Q: What does r²SCAN+rVV10 give for a bilayer of HfSSe (S-Hf-Se from the bottom) on SnS2 with its upper layer shifted 5/6 of the cell's long diagonal from AbC CaB stacking (sites lettered from the bottom, anions in capitals, strained to a common lattice, AbC AbC is at 1/3) (remark: not checked against measurements)?
A: The total energy relative to the AbC AbC-stacked bilayer is 49.30 meV per unit cell, the van der Waals gap (distance between facing atomic planes) is 3.427 Å and the potential step ΔV (upper minus lower vacuum) is -74.5 mV.

Task: estimate the HSE06-D3(BJ) on r²SCAN+rVV10 geometries result for bilayer CdBr2 (parallel, AbC BcA stacking) (stacking sequence read from the bottom up, capital letters denote anions) (remark: not checked against measurements; sensitive to the layer spacing, which this method didn't relax).
Answer: total energy relative to the AbC AbC-stacked bilayer 2.48 meV per unit cell

Q: What does DFT-LDA give for a bilayer of ZrSSe (Se-Zr-S from the bottom) on SnS2 in AbC BcA stacking (sites lettered from the bottom, anions in capitals, strained to a common lattice) (remark: not checked against measurements)?
A: The total energy relative to the AbC AbC-stacked bilayer is 29.33 meV per unit cell, the van der Waals gap (distance between facing atomic planes) is 2.908 Å, the potential step ΔV (upper minus lower vacuum) is 161.0 mV, the in-plane rigid-layer mode frequency is 15.6 cm⁻¹ and the interlayer breathing frequency ω_LB in the rigid-layer model is 36.4 cm⁻¹.

Task: estimate the optB86b-vdW result for a parallel bilayer of CdI2-type ZnBr2 on SnS2 midway between AbC AbC and AbC BcA stacking (sites labeled bottom to top, uppercase for anions and lowercase for cations, strained to the same lattice parameter) (remark: not checked against measurements; sensitive to the choice of valence shells).
Answer: total energy relative to the AbC AbC-stacked bilayer 16.18 meV per unit cell and van der Waals gap (distance between facing atomic planes) 3.256 Å

Q: What does r²SCAN+rVV10 give for a parallel bilayer of MgCl2 on PtSe2 with its upper layer shifted 7/12 of the cell's long diagonal from AbC CaB stacking (strain-matched to a common lattice, stacking letters run upward with anion sites capitalized, AbC AbC falls at 1/3) (remark: not checked against measurements)?
A: The total energy relative to the AbC AbC-stacked bilayer is 3.48 meV per unit cell, the van der Waals gap (distance between facing atomic planes) is 3.267 Å and the potential step ΔV (upper minus lower vacuum) is 134.3 mV.

Q: What does r²SCAN+rVV10 give for the PtSSe/HfS2 heterobilayer (PtSSe on top, Se-Pt-S from the bottom) with the top layer slid 5/6 of the long cell diagonal from AbC CaB stacking (strain-matched to a common lattice, stacking letters run upward with anion sites capitalized, AbC AbC falls at 1/3) (remark: not checked against measurements)?
A: The total energy relative to the AbC AbC-stacked bilayer is 49.66 meV per unit cell, the van der Waals gap (distance between facing atomic planes) is 3.465 Å and the potential step ΔV (upper minus lower vacuum) is -666.9 mV.

Task: estimate the HSE06-D3(BJ) on r²SCAN+rVV10 geometries result for a bilayer of ZrSSe (S-Zr-Se from the bottom) on ZrSe2 midway between AbC AbC and AbC BcA stacking (sites lettered from the bottom, anions in capitals, strained to a common lattice) (remark: not checked against measurements; sensitive to the layer spacing, which this method didn't relax).
Answer: total energy relative to the AbC AbC-stacked bilayer 40.34 meV per unit cell

Task: estimate the r²SCAN+rVV10 result for a parallel bilayer of CdCl2 on ZrSe2 with its upper layer shifted 5/6 of the cell's long diagonal from AbC CaB stacking (strain-matched to a common lattice, stacking letters run upward with anion sites capitalized, AbC AbC falls at 1/3) (remark: not checked against measurements).
Answer: total energy relative to the AbC AbC-stacked bilayer 43.75 meV per unit cell, van der Waals gap (distance between facing atomic planes) 3.461 Å and potential step ΔV (upper minus lower vacuum) 66.3 mV